Calculations on the reaction hexyne → C6H10* (in which the surface's Si-Si bond parts; hexyne = 3-hexyne) on Si(100)-(2×1), with one H on each dimer atom (1.18 nm² cell, gas at 10 Pa) with transition-state theory on optB88-vdW//r²SCAN+rVV10 (remark: r2SCAN+rVV10 missed its lab check on sticking probabilities; with estimated vibrations) yield a log₁₀ of the net reaction rate per surface site (s⁻¹) at 150 °C, side reactions ignored of -16.6, a log₁₀ of the net reaction rate per surface site (s⁻¹) at 250 °C, side reactions ignored of -13.6, a log₁₀ of the net reaction rate per surface site (s⁻¹) at 350 °C, side reactions ignored of -11.5 and a log₁₀ of the net reaction rate per surface site (s⁻¹) at 450 °C, side reactions ignored of -10.0. With transition-state theory on ωB97M-V//r²SCAN+rVV10, we obtain for the reaction [C2H3O2]* + Ti(NMe2)4 → NMe2* + [C2H3O2]Ti(NMe2)3 (Ti(NMe2)4 = tetrakis(dimethylamido)titanium) at a full inhibitor layer of acetic acid (bound by AcOH + OH* → C2H3O2* + H2O; 3.4 per nm²) on amorphous SiO2 with 4.1×10¹⁴ OH/cm² (1.45 nm² cell, gas at 10 Pa) (remark: not checked against measurements; from a constrained structure, not a true saddle; one patch of a glass that a learned potential made; the separated products may be too high; the slab has a lower form; with estimated vibrations) a log₁₀ of the net reaction rate per surface site (s⁻¹) at 150 °C, side reactions ignored of -5.9, a log₁₀ of the net reaction rate per surface site (s⁻¹) at 250 °C, side reactions ignored of -6.0 and a log₁₀ of the net reaction rate per surface site (s⁻¹) at 350 °C, side reactions ignored of -6.1. Calculations on the reaction [C5H4N]* + HfI4 → I* + [C5H4N]HfI3* at a full inhibitor layer of pyridine (bound by pyridine → C5H4N* + ½ H2; 4.7 per nm²), less one molecule per cell, on bare (111) face of copper (1.48 nm² cell, gas at 10 Pa) with transition-state theory on optB88-vdW//r²SCAN+rVV10 (remark: not checked against measurements; a higher saddle may lie on the way; a product has no bond to the surface, and might desorb; the product can fall back, so it assumes a further step that takes 1 s; with estimated vibrations) yield a log₁₀ of the net reaction rate per surface site (s⁻¹) at 150 °C, side reactions ignored of 4.0, a log₁₀ of the net reaction rate per surface site (s⁻¹) at 250 °C, side reactions ignored of 3.2 and a log₁₀ of the net reaction rate per surface site (s⁻¹) at 350 °C, side reactions ignored of 0.4. With transition-state theory on r²SCAN+rVV10, we obtain for the reaction [C11H19O2]* + Mo(CO)6 → [C11H19O2]Mo(CO)5* + CO at a full inhibitor layer of 2,2,6,6-tetramethyl-3,5-heptanedione (enol) (bound by Hthd + NH2* → C11H19O2* + NH3; 1.7 per nm²) on amorphous Si3N4 with 4.3 NH2 and 4.3 NH per nm² (1.16 nm² cell, gas at 10 Pa) (remark: not checked against measurements; its edge-sharing tetrahedra may be unusually reactive; one patch of a glass that a learned potential made; the slab has a lower form; with estimated vibrations) a log₁₀ of the net reaction rate per surface site (s⁻¹) at 150 °C, side reactions ignored of -19.9, a log₁₀ of the net reaction rate per surface site (s⁻¹) at 250 °C, side reactions ignored of -16.1 and a log₁₀ of the net reaction rate per surface site (s⁻¹) at 350 °C, side reactions ignored of -13.6. Calculations on the reaction [C4H10O3P]* + MoCl5 → Cl* + [C4H10O3P]MoCl4* at a full inhibitor layer of butylphosphonic acid (bound by BuPO3H2 → PC4H10O3* + ½ H2; 5.7 per nm²), less one molecule per cell, on bare (0001) face of ruthenium (1.57 nm² cell, gas at 10 Pa) with transition-state theory on optB88-vdW//r²SCAN+rVV10 (remark: not checked against measurements; each molecule is taken to wait as the bound ion; from a constrained structure, not a true saddle; includes a rearrangement of the surface; other bonds change too; the adsorbed precursor is ionized, so this holds only at about one per cell; the reference layer relaxed to a lower form; the top may be a constrained point on the way into the layer; with estimated vibrations) yield a log₁₀ of the net reaction rate per surface site (s⁻¹) at 250 °C, side reactions ignored of 0.9, a log₁₀ of the net reaction rate per surface site (s⁻¹) at 400 °C, side reactions ignored of 3.2 and a log₁₀ of the net reaction rate per surface site (s⁻¹) at 550 °C, side reactions ignored of 3.1. Calculations on the reaction [C6H13S]* + HfCp(NMe2)3 → NMe2* + [C6H13S]Hf(C5H5)(NMe2)2 (HfCp(NMe2)3 = (cyclopentadienyl)tris(dimethylamido)hafnium) at a full inhibitor layer of hexanethiol (bound by HexSH + OH* → C6H13S* + H2O; 4.2 per nm²) on amorphous HfO2 with 6.7×10¹⁴ OH/cm² (1.19 nm² cell, gas at 10 Pa) with transition-state theory on optB88-vdW//r²SCAN+rVV10 (remark: not checked against measurements; a higher saddle may lie on the way; from a constrained structure, not a true saddle; in the adsorbed product the ligand only bridges to the surface; one patch of a glass that a learned potential made; other bonds change too; the separated products may be too high; with estimated vibrations) yield a log₁₀ of the net reaction rate per surface site (s⁻¹) at 150 °C, side reactions ignored of -30.3, a log₁₀ of the net reaction rate per surface site (s⁻¹) at 250 °C, side reactions ignored of -25.9 and a log₁₀ of the net reaction rate per surface site (s⁻¹) at 350 °C, side reactions ignored of -22.9. With transition-state theory on r²SCAN+rVV10, we obtain for the reaction C5H7O2* + H2 → Hacac + H* at a full inhibitor layer of acetylacetone (enol) (bound by Hacac + OH* → C5H7O2* + H2O; 3.1 per nm²) on amorphous Ta2O5 with 4.7×10¹⁴ OH/cm² (1.27 nm² cell, gas at 10 Pa) (remark: this method missed its lab check on layers' densities and losses; one patch of a glass that a learned potential made; the loss may only thin the layer; the slab has a lower form) a log₁₀ of the net reaction rate per surface site (s⁻¹) at 150 °C, side reactions ignored of -17.3, a log₁₀ of the net reaction rate per surface site (s⁻¹) at 250 °C, side reactions ignored of -12.3, a log₁₀ of the net reaction rate per surface site (s⁻¹) at 350 °C, side reactions ignored of -8.9 and a log₁₀ of the net reaction rate per surface site (s⁻¹) at 450 °C, side reactions ignored of -6.5. Calculations on the reaction MoCl5 → MoCl4* + Cl* at a full inhibitor layer of tris(dimethylamino)(methyl)silane (bound by SiMe(NMe2)3 → SiC5H15N2* + C2H6N*; 1.3 per nm²) on bare (110) face of molybdenum (1.54 nm² cell, gas at 10 Pa) with transition-state theory on rev-vdW-DF2//r²SCAN+rVV10 (remark: not checked against measurements; an upper limit; the adsorbed precursor is ionized, so this holds only at about one per cell; the inhibitors move aside, over an unknown barrier; with estimated vibrations) yield a log₁₀ of the net reaction rate per surface site (s⁻¹) at 250 °C, side reactions ignored of 4.1, a log₁₀ of the net reaction rate per surface site (s⁻¹) at 400 °C, side reactions ignored of 2.8 and a log₁₀ of the net reaction rate per surface site (s⁻¹) at 550 °C, side reactions ignored of -0.3. With transition-state theory on optB88-vdW//r²SCAN+rVV10, we obtain for the reaction HfCl4 → HfCl3* + Cl* at a full inhibitor layer of ethanol (bound by EtOH → C2H5O* + ½ H2; 6.7 per nm²) on TiN (100), bare (1.78 nm² cell, gas at 10 Pa) (remark: not checked against measurements; from a constrained structure, not a true saddle; the top may be a constrained point on the way into the layer; with estimated vibrations) a log₁₀ of the net reaction rate per surface site (s⁻¹) at 150 °C, side reactions ignored of -12.2, a log₁₀ of the net reaction rate per surface site (s⁻¹) at 250 °C, side reactions ignored of -9.9 and a log₁₀ of the net reaction rate per surface site (s⁻¹) at 350 °C, side reactions ignored of -9.3. Calculations on the reaction C6H11* + H2 → C6H12 + H* at a full inhibitor layer of 3-hexyne (bound by hexyne + H* → C6H11*; 2.8 per nm²) on Cu2O(100) with 5.6 bridging OH per nm² (a model of copper's native oxide) (1.43 nm² cell, gas at 10 Pa) with transition-state theory on r²SCAN+rVV10 (remark: this method missed its lab check on layers' densities and losses; a spin crossing wasn't calculated; with estimated vibrations) yield a log₁₀ of the net reaction rate per surface site (s⁻¹) at 150 °C, side reactions ignored of -19.1, a log₁₀ of the net reaction rate per surface site (s⁻¹) at 250 °C, side reactions ignored of -14.7, a log₁₀ of the net reaction rate per surface site (s⁻¹) at 350 °C, side reactions ignored of -11.7 and a log₁₀ of the net reaction rate per surface site (s⁻¹) at 450 °C, side reactions ignored of -9.5. Calculations on the reaction O-H* + Ru(EtCp)(NC4H4) → O-Ru(EtCp)* + pyrrole (Ru(EtCp)(NC4H4) = (ethylcyclopentadienyl)(pyrrolyl)ruthenium) on amorphous Al2O3 with 7.2 OH per nm² (1.11 nm² cell, gas at 10 Pa) with transition-state theory on r²SCAN+rVV10 (remark: this method missed its lab check on sticking probabilities; a lower path may exist; one patch of a glass that a learned potential made; the slab has a lower form) yield a log₁₀ of the net reaction rate per surface site (s⁻¹) at 150 °C, side reactions ignored of -7.8, a log₁₀ of the net reaction rate per surface site (s⁻¹) at 250 °C, side reactions ignored of -3.7, a log₁₀ of the net reaction rate per surface site (s⁻¹) at 350 °C, side reactions ignored of -1.1 and a log₁₀ of the net reaction rate per surface site (s⁻¹) at 450 °C, side reactions ignored of -0.9. Calculations on the reaction Hf(NMe2)4 → C8H23HfN4* + H* (by C-H scission; Hf(NMe2)4 = tetrakis(dimethylamido)hafnium) at a full inhibitor layer of butylamine (bound by BuNH2 → C4H10N* + ½ H2; 6.1 per nm²) on bare (110) face of tungsten (1.48 nm² cell, gas at 10 Pa) with transition-state theory on r²SCAN+rVV10 (remark: not checked against measurements; from a constrained structure, not a true saddle; the final products' energy is unknown; the inhibitors move aside, over an unknown barrier; with estimated vibrations) yield a log₁₀ of the net reaction rate per surface site (s⁻¹) at 150 °C, side reactions ignored of -79.6, a log₁₀ of the net reaction rate per surface site (s⁻¹) at 250 °C, side reactions ignored of -65.7 and a log₁₀ of the net reaction rate per surface site (s⁻¹) at 350 °C, side reactions ignored of -56.2.